DFT results

| crystal | case | functional | remark | result |
|---|---|---|---|---|
| clean InAs(110) surface | surface As atom (bonded to 3 In, and to Zn of the adsorbate; 0.3 Å below the adsorbate-free surface's top heavy atom) beside the adsorbed product of the step ZnEt2 → ZnEt* + Et*, coverage 0.64 per nm² | r²SCAN ΔSCF on r²SCAN+rVV10 geometries | its lab check passed, but had no case like this; its calibration, in a metal, may not carry over; the product may have lower forms | E_B(As 3d5/2) (adsorbate-free surface E_vac = 0, calibrated to one experimental line) 45.47 eV |
| indium zinc oxide (amorphous, 2 In per 1 Zn) | H on metal at interstitial H (charge -1) | HSE06 on r²SCAN geometries | such values missed their lab check, which had only other elements; a learned potential made the glass; some sites may ionize in a larger cell; some sites aren't minima in HSE06; some sites include a lasting rearrangement of the glass; most sites probably have a lower form | unsigned quadrupolar coupling C_Q of the ²H nucleus, average of 33 sites 0.054 MHz; min. absolute ²H QCC (C_Q, 33 sites) 0.020 MHz; unsigned quadrupolar coupling C_Q of the ²H nucleus, greatest value among 33 sites 0.085 MHz; standard deviation (1σ) of the magnitude of the ²H quadrupolar coupling constant C_Q over 33 sites 0.016 MHz; mean ²H abs(C_Q), 13 sites bonded to 2 In 0.057 MHz; ⟨abs(C_Q)⟩ of ²H over 9 sites bonded to 1 In and 1 Zn 0.059 MHz |
| amorphous In2O3 | O atom (bonded to 4 In; 2.91 Å from the defect) at interstitial H (charge -1; as H on metal; nearest metals In at 1.9 Å, In at 2.7 Å, In at 2.9 Å, In at 3.1 Å and In at 3.2 Å) | r2SCAN | not checked against measurements; a learned potential made the glass; usually not the lowest form at this charge; without the cell's charged background, about 0.2 eV higher per unit of positive charge; with the core hole its sign may differ | initial-state ΔBE(O 1s) vs. the O mean in the defect-free film 0.20 eV; defect-induced initial-state shift in the O 1s binding energy of the same atom 0.04 eV |
| bare Ta(110) | reaction AlMe2* → AlMe* + Me* (further dissociation; following AlMe3 → AlMe2* + Me*; the grafted Al is bonded to four Ta of the surface), 1.23 nm² cell | rev-vdW-DF2//r²SCAN+rVV10 | not checked against measurements | energy barrier measured from the start of the path 0.01 eV; reverse activation barrier E_a(rev) 0.26 eV |